Computed values

InGa6P4Sb3 [Cm], on the lattice of InGa6As4Sb3; hybrid DFT (HSE06); calculated bandgap energy 0.35 eV
Al1 F6 Ni1 [C2/m], in the unit cell of PtAlF6; hybrid DFT (HSE06); calculated bandgap energy 2.89 eV
B3 BeSe; rVV10; calculated bandgap energy 2.67 eV; vs experiment: band gap 4.3 eV (adamantine, 300 K)
Ga1 In1 S2 [Pmn21], uniaxially strained by -2.4% along [010]; r²SCAN0; calculated bandgap energy 3.73 eV